Simulation summary

With r2SCAN with HSE06 band edges, we obtain for interstitial oxygen (O_i) in YBiO3 (Pnma) (at the chemical potential limit most favorable to the defect) (remark: further charges may be stable) an energy of defect formation with the Fermi level at the gap centre of -0.23 eV.
With r2SCAN+rVV10 with HSE06 band edges, we obtain for magnesium incorporated on the aluminum sublattice (Mg_Al) in Ag2GaAlTe4 (I-4) (at the chemical potential limit most favorable to the defect) an energy of defect formation with the Fermi level at the gap centre of 0.11 eV.
With r2SCAN with HSE06 band edges, we obtain for interstitial hydrogen (H_i) in monoclinic AlNbO4 (at the chemical potential limit most favorable to the defect) an energy of defect formation with the Fermi level at the gap centre of -0.26 eV.
Calculations on a selenium vacancy defect (Vac_Se) in Nb2Pd3Se8 (Pbam) (4h position, fractional coordinates 0.07, 0.38, 0.5, optimal growth conditions for forming this defect) with r2SCAN with HSE06 band edges yield an energy of defect formation with the Fermi level at the gap centre of 1.33 eV.